DFT results

r²SCAN+D3(BJ) gives gallium(II) sulfide [P6$_3$/mmc] (initially NiAs-type) a density ρ of 4.781 g/cm³, a ⟨d$_{NN}$⟩ of 2.611 Å, a lattice parameter along the a axis of 3.562 Å, a cell parameter along the c axis of 6.434 Å and a min. NN distance for Ga of 2.611 Å. In the lab, GaS (hexagonal (lamellar), P63/mmc) shows a density of 3.86 g/cm³.
r²SCAN+D3(BJ) gives scandium(III) selenide [P$\bar{3}$m1] a density ρ of 4.454 g/cm³, a ⟨d$_{NN}$⟩ of 2.647 Å, a lattice parameter along the a axis of 3.857 Å, a cell parameter along the c axis of 9.456 Å and a mean radius of the first coordination shell around the selenium site of 2.722 Å. In experiments on Sc2Se3 (Sc2S3 type, orthorhombic, Fddd), the density is 4.55 g/cm³ (298 K).
DFT-r2SCAN predicts that Ga$_3$AlNSb$_2$As [Pm] has a density ρ of 5.423 g/cm³, a ⟨d$_{NN}$⟩ of 2.263 Å, a lattice parameter along the a axis of 6.467 Å, a unit cell dimension b of 3.900 Å, a cell parameter along the c axis of 6.904 Å and a lattice parameter β (conventional cell) of 90.75 °.
r²SCAN+D3(BJ) predicts that ordered In$_2$Se$_{2.5}$S$_{0.5}$ [Cm] has a density ρ of 5.778 g/cm³, a ⟨d$_{NN}$⟩ of 2.609 Å, a lattice parameter along the a axis of 18.92 Å, a unit cell dimension b of 3.907 Å, a cell parameter along the c axis of 6.927 Å and a lattice parameter β (conventional cell) of 96.06 °.
DFT-r2SCAN predicts that MgAu$_2$SiSe$_4$ [Pmn2$_1$] has a density ρ of 6.303 g/cm³, a ⟨d$_{NN}$⟩ of 2.367 Å, a lattice parameter along the a axis of 8.023 Å, a unit cell dimension b of 7.532 Å, a cell parameter along the c axis of 6.647 Å and an average Au-site bond length (4 nearest neighbors) of 2.682 Å.
DFT-r2SCAN gives Mg$_4$RhAu [P4/mmm] a density ρ of 6.207 g/cm³, a ⟨d$_{NN}$⟩ of 2.745 Å, a lattice parameter along the a axis of 3.279 Å, a cell parameter along the c axis of 9.882 Å and an average Au-site bond length (8 nearest neighbors) of 2.790 Å.
DFT-PBEsol predicts that Sr$_2$Mg$_2$CdAgSn$_4$ [C222] has a density ρ of 5.747 g/cm³, a ⟨d$_{NN}$⟩ of 2.977 Å, a lattice parameter along the a axis of 6.582 Å, a unit cell dimension b of 12.25 Å, a cell parameter along the c axis of 6.586 Å and an average bond length from Ag to its 4 closest atoms of 2.814 Å.
DFT-HSE06 predicts that YAlCO [R$\bar{3}$m] has a density ρ of 4.502 g/cm³, a ⟨d$_{NN}$⟩ of 2.035 Å, a lattice parameter along the a axis of 3.452 Å, a cell parameter along the c axis of 30.85 Å and an average Y-site bond length (6 nearest neighbors) of 2.403 Å.
DFT-HSE06 predicts that NaIrSSe [R3m] has a density ρ of 5.898 g/cm³, a ⟨d$_{NN}$⟩ of 2.478 Å, a lattice parameter along the a axis of 3.710 Å, a cell parameter along the c axis of 23.12 Å and a mean radius of the first coordination shell around the sodium site of 2.600 Å.
DFT-r2SCAN gives scandium monosulfide [P6$_3$/mmc] a density ρ of 3.550 g/cm³, a ⟨d$_{NN}$⟩ of 2.625 Å, a lattice parameter along the a axis of 3.614 Å, a cell parameter along the c axis of 6.371 Å and an average S-site bond length (6 nearest neighbors) of 2.625 Å. Experimentally, ScS (NaCl type, Fm-3m) has a density of 3.66 g/cm³ (298 K).
DFT-r2SCAN gives strontium fluoride [P4$_2$/mnm] a density ρ of 3.582 g/cm³, a ⟨d$_{NN}$⟩ of 2.407 Å, a lattice parameter along the a axis of 5.488 Å, a cell parameter along the c axis of 3.868 Å and a min. NN distance for Sr of 2.407 Å. In the lab, SrF2 (fluorite, Fm-3m) shows a density of 4.24 g/cm³.
DFT-r2SCAN gives TaNbCo$_6$Al$_4$ [I4/mmm] a density ρ of 8.396 g/cm³, a ⟨d$_{NN}$⟩ of 2.476 Å, a lattice parameter along the a axis of 3.937 Å, a cell parameter along the c axis of 18.77 Å, an average bond length from Nb to its 12 closest atoms of 2.709 Å and an average bond length from Ta to its 12 closest atoms of 2.709 Å.